Q: What does r²SCAN+rVV10 with HSE06 band edges give for P63/mmc Ti2AlN(0001) on Pnma LaInO3(110) (remark: this method failed a lab check: a barrier's change between two metals on one substrate)?
A: The n-type barrier height is 1.00 eV and the p-type barrier height is 3.35 eV.

Q: What does r²SCAN with HSE06 band edges give for a Cr contact to GaSb(110) (remark: this method failed a lab check: a barrier's change between two contacts on one III–V crystal; this method failed a lab check: a barrier's change between two nitrides or other such compounds on Si or Ge)?
A: The n-type barrier height is 0.27 eV and the p-type barrier height is 0.27 eV.

Task: estimate the r²SCAN with HSE06 band edges result for a Ti<sub>3</sub>AlC<sub>2</sub> contact to α-Ga<sub>2</sub>O<sub>3</sub>(0001) (remark: this method failed its lab check).
Answer: n-type barrier height -0.43 eV and p-type barrier height 5.06 eV

Task: estimate the r²SCAN with HSE06 band edges result for a Zr<sub>2</sub>Ag contact to O-terminated diamond(001) (remark: this method failed its lab check).
Answer: n-type barrier height 3.44 eV and p-type barrier height 1.86 eV

Task: estimate the r²SCAN+rVV10 with HSE06 band edges result for the ZrRu(100)/CuAlTe<sub>2</sub>(001) interface (remark: this method failed a lab check: a barrier's change between two metals on one substrate).
Answer: n-type barrier height 1.38 eV and p-type barrier height 0.73 eV

Q: What does r²SCAN+rVV10 with HSE06 band edges give for the Sb(0001)/GeAsSe(001) interface (remark: this method failed a lab check: a barrier's change between two metals on one substrate)?
A: The n-type barrier height is 0.47 eV and the p-type barrier height is 1.80 eV.

Q: What does r²SCAN+rVV10 with HSE06 band edges give for Li(110) on a Hf-terminated orthorhombic perovskite-structured SrHfO<sub>3</sub>(010) substrate?
A: The n-type barrier height is 0.89 eV.

Task: estimate the r²SCAN with HSE06 band edges result for a Pt<sub>3</sub>Ga contact to AlN(0001) (remark: this method failed its lab check).
Answer: n-type barrier height 3.28 eV and p-type barrier height 2.33 eV

Task: estimate the r²SCAN+rVV10 with HSE06 band edges result for Pd(111) on a scheelite-structured BaWO<sub>4</sub>(101) substrate.
Answer: n-type barrier height 3.10 eV

Q: What does r²SCAN+rVV10 with HSE06 band edges give for the NdPt<sub>2</sub>(111)/La<sub>2</sub>SiO<sub>5</sub>(010) interface (remark: this method failed a lab check: a barrier's change between two metals on one substrate; 4f levels left out)?
A: The n-type barrier height is 2.25 eV and the p-type barrier height is 4.00 eV.

Q: What does r²SCAN+rVV10 with HSE06 band edges give for Zn(0001) on Y2O3(110) (bixbyite structure)?
A: The n-type barrier height is 2.13 eV.

Task: estimate the r²SCAN+rVV10 with HSE06 band edges result for the Pd<sub>3</sub>S(001)/ε-GaSe(0001) interface (remark: this method failed a lab check: a barrier's change between two metals on one substrate).
Answer: n-type barrier height 0.76 eV and p-type barrier height 1.02 eV

Q: What does r²SCAN with HSE06 band edges give for HfSn on GaN(000-1) (remark: this method failed its lab check)?
A: The n-type barrier height is 0.86 eV and the p-type barrier height is 2.29 eV.

Q: What does r²SCAN with HSE06 band edges give for Ti2Pd on AlN(000-1) (remark: this method failed its lab check)?
A: The n-type barrier height is 1.31 eV and the p-type barrier height is 4.30 eV.

Q: What does r²SCAN with HSE06 band edges give for a HfN contact to diamond(111) (remark: this method failed its lab check)?
A: The n-type barrier height is 4.19 eV and the p-type barrier height is 1.10 eV.

Task: estimate the r²SCAN with hybrid band edges result for Ti<sub>0.6</sub>Sc<sub>0.4</sub>O<sub>1.31</sub>N<sub>0.33</sub> on top of Si (remark: a learned potential made the glass; this method failed its lab check).
Answer: conduction-band offset ΔE<sub>c</sub> (Ti<sub>0.6</sub>Sc<sub>0.4</sub>O<sub>1.31</sub>N<sub>0.33</sub> relative to Si) 0.065 eV and valence-band offset ΔE<sub>v</sub> (hole barrier) 2.613 eV

Task: estimate the r²SCAN+rVV10 with HSE06 band edges result for the HfN(100)/WSe<sub>2</sub>(0001) interface (remark: this method failed a lab check: a barrier's change between two metals on one substrate).
Answer: n-type barrier height 0.37 eV and p-type barrier height 1.04 eV

Q: What does r²SCAN with hybrid band edges give for GaScO<sub>3</sub> on top of GaN (remark: a learned potential made the glass; this method failed a lab check: barrier for electrons)?
A: The conduction-band offset ΔE<sub>c</sub> (GaScO<sub>3</sub> relative to GaN) is 1.235 eV.

Q: What does r²SCAN with HSE06 band edges give for an YAg contact to ZnO(0001) (remark: this method failed its lab check)?
A: The n-type barrier height is -0.24 eV and the p-type barrier height is 2.74 eV.

Task: estimate the r²SCAN+rVV10 with HSE06 band edges result for the TbHg(100)/ZnSe(100) interface (remark: this method failed a lab check: a barrier's change between two metals on one substrate; 4f levels left out).
Answer: n-type barrier height 0.90 eV and p-type barrier height 1.44 eV

Q: What does r²SCAN+rVV10 with HSE06 band edges give for monolayer MoSSe (S side down) on Td-MoTe2 (remark: this method failed a lab check: a barrier's change between two contacts, against spectra)?
A: The n-type barrier height is 0.401 eV and the p-type barrier height is 1.546 eV.

Q: What does r²SCAN with HSE06 band edges give for a MgAg contact to AlN(000-1) (remark: this method failed its lab check)?
A: The n-type barrier height is 2.09 eV and the p-type barrier height is 3.52 eV.

Q: What does r²SCAN+rVV10 with HSE06 band edges give for Au(111) on a Pb-terminated tetragonal perovskite-structured PbTiO<sub>3</sub>(100) substrate?
A: The n-type barrier height is 2.11 eV.

Q: What does r²SCAN+rVV10 with HSE06 band edges give for Im-3m Mo(110) on I4/mmm Sm2O2Te(103) (remark: this method failed a lab check: a barrier's change between two metals on one substrate; 4f levels left out)?
A: The n-type barrier height is 0.61 eV and the p-type barrier height is 1.42 eV.

Q: What does r²SCAN+rVV10 with HSE06 band edges give for the CuAl(001)/PtAs<sub>2</sub>(100) interface (remark: this method failed a lab check: a barrier's change between two metals on one substrate)?
A: The n-type barrier height is 0.24 eV.

Q: What does r²SCAN with hybrid band edges give for La<sub>0.7</sub>Be<sub>0.3</sub>O<sub>1.35</sub> on top of SiGe (remark: a learned potential made the glass; this method failed its lab check)?
A: The conduction-band offset ΔE<sub>c</sub> (La<sub>0.7</sub>Be<sub>0.3</sub>O<sub>1.35</sub> relative to SiGe) is 2.443 eV and the valence-band offset ΔE<sub>v</sub> (hole barrier) is 2.351 eV.

Q: What does r²SCAN+rVV10 with HSE06 band edges give for the NbSb<sub>2</sub>(10-1)/cubic ZrO<sub>2</sub>(111) interface (remark: this method failed a lab check: a barrier's change between two metals on one substrate)?
A: The n-type barrier height is 1.47 eV and the p-type barrier height is 3.53 eV.

Task: estimate the r²SCAN with HSE06 band edges result for a Zr<sub>2</sub>Ag contact to GaN(10-10) (remark: this method failed its lab check).
Answer: n-type barrier height 0.84 eV and p-type barrier height 2.31 eV

Task: estimate the r²SCAN with HSE06 band edges result for a Pd<sub>2</sub>B contact to GaN(000-1) (remark: this method failed its lab check).
Answer: n-type barrier height 0.80 eV and p-type barrier height 2.35 eV

Task: estimate the r²SCAN with HSE06 band edges result for a ScCu contact to AlAs(001) (remark: this method failed its lab check).
Answer: n-type barrier height 0.54 eV and p-type barrier height 1.45 eV

Task: estimate the r²SCAN with HSE06 band edges result for a CuTe contact to Si(110) (remark: this method failed its lab check).
Answer: n-type barrier height 0.54 eV and p-type barrier height 0.58 eV

Task: estimate the r²SCAN+rVV10 with HSE06 band edges result for the FeNi(101)/KO(110) interface (remark: this method failed a lab check: a barrier's change between two metals on one substrate).
Answer: n-type barrier height 2.34 eV and p-type barrier height 1.90 eV